First-principles data

formula; space group; case; theory; remark; result
Dy-substituted wurtzite AlN (16.7% cation-site substitution); -; stress-free, one Al40Dy8N48 SQS, homogeneous ferroelectric reversal along the path through the layered-hexagonal nonpolar reference; r²SCAN+rVV10; "this method missed its lab check; real films switch at far lower fields"; "intrinsic coercive field from the maximum slope of the switching path, forward 28.5 MV/cm; ideal coercive field from the steepest point of the switching energy profile, backward 28.1 MV/cm"
a-InGaZnO4 at a low density of 4.75 g/cm³; -; "In atom (bonded to 5 O; 3.79 Å from the defect) at an O vacancy (charge +2; the missing O was bonded to 2 In and 1 Ga; nearest metals Ga at 1.7 Å, In at 2.5 Å, In at 2.7 Å, Zn at 3.1 Å and In at 3.4 Å)"; HSE06 on r²SCAN geometries; "such values missed their lab check, which had only other elements; a learned potential made the glass"; C_Q(¹¹⁵In) 209 MHz
clean Si(100)-p(2×2) with buckled dimers; -; "F atom (bonded to Si of the surface; one of 3 alike) of reacted SF6 (split into F3S (on Si) and 3 × F (on Si)), surface coverage 0.85 nm⁻²"; HSE06 ΔSCF on r²SCAN+rVV10 geometries; "its lab check passed, but had no case like this; other products may be lower"; F 1s XPS peak position on a binding-energy scale zeroed at the adsorbate-free surface's vacuum level and calibrated with one measured line 690.37 eV
hydroxylated hexagonal La2O3(0001), with 10.0 OH per nm²; -; "band of the bend of OH bonded to two La (the higher in wavenumber of 2 such; one mode per cell), 1.2 nm² cell"; rev-vdW-DF2; "such values missed their lab check in r2SCAN+rVV10; one of several forms of this termination"; harmonic frequency 752 cm^-1
single Zr adatom on suspended graphene containing a divacancy with its 4 edge atoms alternately replaced by N and O; -; -; rev-vdW-DF2 on r²SCAN+rVV10 geometries; "not checked against measurements; assumes that the spin changes freely; leaving the opening costs more"; activation energy for penetration of the sheet from its lowest-energy site 3.00 eV
w-CoO(0001) with a bridging OH density of 5.7 × 10¹⁴ cm⁻² (Co native oxide model); -; "reaction HfCl4 → HfCl3* + Cl* at a full inhibitor layer of butanethiol (bound by BuSH + OH* → C4H9S* + H2O; 5.7 per nm²), less one molecule per cell,, supercell area of 1.40 nm²"; optB88-vdW//r²SCAN+rVV10; "not checked against measurements; from a constrained structure, not a true saddle; the top may be a constrained point on the way into the layer; this method nearly closes the oxide's gap"; "transition-state level, with the zero of energy at the separated reactants 0.35 eV; change in transition-state energy due to the inhibitor (inhibited − uninhibited, most favorable site on each) 2.90 eV"
ferroelectric lithium metatantalate; -; Ta-site Si; r2SCAN; -; "closest silicon–oxygen distance, charge state +3 1.60 angstrom; magnitude of the Si displacement from its lattice site for defect charge +3 0.91 angstrom"
amorphous indium gallium zinc oxide with an atomic ratio of In:Ga:Zn = 2:1:3; -; Zn atom (bonded to 4 O at 1.95 to 2.06 Å) (the higher in coupling of 2 such), defect-free, melt-quenched sample 1; LAK on r²SCAN geometries; "such values missed their lab check; a learned potential made the glass"; QCC C_Q for Zn-67 27.3 MHz
Al(C2H5)Br2 on Al-terminated gamma-TiAl(110); -; -; RPBE//rev-vdW-DF2; the same calculation in rev-vdW-DF2 missed its lab check; "binding energy to the surface (negative if bound) -0.93 eV; formation energy referenced to solid Al and gas-phase HBr, CH4 and H2 -1.43 eV"
Ta at the Σ3 (112)[1-10] symmetric tilt grain boundary in fcc Rh; -; one solute atom per 0.71 nm²; r2SCAN; this method missed its lab check; E_seg at the most favorable segregation site, relative to a substitutional site in bulk Rh (negative if bound) 0.10 eV
N2H4(ads) → NH2NH(ads) + H(ads) on Ir(111) at a NH precoverage of 7.8 nm⁻²; -; A = 1.03 nm²; RPBE//rev-vdW-DF2; "not checked against measurements; the layer rearranges into a higher form than its reference, and a lower one may exist"; reaction energy E_rxn, non-interacting separate adsorbates 0.29 eV
F on O's site in amorphous In-Ga-Zn oxide (In:Ga:Zn = 1:1:4); -; at an O site originally bonded to Ga at 1.84 Å, Zn at 1.99 Å, In at 2.18 Å, Zn at 2.25 Å; DD-PBE0; "a learned potential made the glass; not checked against measurements; one site in one model"; trap depth Ec − Et (+1/−1) 0.00 eV
gaseous Sn; -; name: tin atom; ωB97M-V//ωB97X-D3(BJ); "not checked against measurements; an atom's spin-orbit lowering may be too small"; adiabatic electron affinity (EA_a) 1.11 eV
gas-phase ligand exchange Pt(MeCp)(CH3)3 + SiH2Cl2 → Pt(MeCp)(CH3)2Cl + SiH2ClCH3; -; -; ωB97X-D3(BJ); -; "reaction entropy ΔSr (298 K, 1 bar) -2.0 J/(mol K); zero-point vibrational energy contribution to the heat of reaction 0.0 kJ/mol"
amorphous indium gallium zinc oxide with an atomic ratio of In:Ga:Zn = 2:1:1; -; "Zn atom (bonded to 4 O; to 5 O without the defect; 2.55 Å from the defect) at an O vacancy (charge 0; the missing O was bonded to 1 In, 1 Ga and 1 Zn; nearest metals Ga at 1.5 Å, In at 1.9 Å, Zn at 2.5 Å, Ga at 3.4 Å and Zn at 3.5 Å)"; HSE06 on r²SCAN geometries; "such values missed their lab check; a learned potential made the glass"; QCC C_Q for Zn-67 31.0 MHz
cubic TaC (tantalum monocarbide); Fm-3m, No. 225; Cu interstitial migration; r2SCAN; -; "Bader atomic charge of copper in the transition-state configuration 0.05 e; μ(Cu) at the transition state 0.0 μB; transition-state relaxation volume 18.5 Å^3; shortest Cu-C interatomic distance at the saddle point 1.82 angstrom; shortest Cu-Ta interatomic distance at the saddle point 2.17 angstrom"